According to r²SCAN, HfW4C5 in P63/mmc has an energy of formation of -0.3 eV per atom.
According to r²SCAN, LuCu3S3 in #148 has an energy of formation of -1.0 eV per atom.
According to r²SCAN, Li2NiAs in #129 has a net moment of 0.0 μB per atom.
According to r²SCAN, UPt2GaSi in #129 has a volume of 18 Å³ per atom.
At the r²SCAN level, CoBeP in #216 shows an energy of formation of -0.2 eV per atom.
At the PBEsol level, Zr3RhO in Cmcm shows a density of 7.99 g/cm³ and a states at Fermi level of 0.49 per eV per atom.
According to PBE, Y2MnRhO6 in #14 has a net moment of 0.0 μB per atom.
According to r2SCAN+D4, C4N4Se in P21/m has an energy of formation of 0.5 eV per atom.
At the PBEsol+DMFT at 600 K level, CsCr(CO3)2 in R-3 shows a magnetic ions' share of the states at the poorer edge of the gap by DMFT, taken as 0 if there is no gap or a wide band sets it of 67 % and a mean lasting moment of the Cr atoms by DMFT of 3.0 μB.
At the r2SCAN+U+rVV10 level, Li7V2O2Br9 in #12 (remark: the magnetic order is undecided) shows a largest atomic moment of 1.54 μB, a magnetisation of 0.12 T and a lead of parallel spins over the best other order of 0.0 meV per magnetic atom.
According to r2SCAN+rVV10, Tl2IBr in R-3m has a density of 6.58 g/cm³ and a cohesive energy of 2.72 eV/atom.
At the r2SCAN+rVV10 level, CuMnI3 in C2221 shows a largest atomic moment of 4.38 μB, a magnetisation of 0.00 T and a lead of parallel spins over the best other order of -34.7 meV per magnetic atom.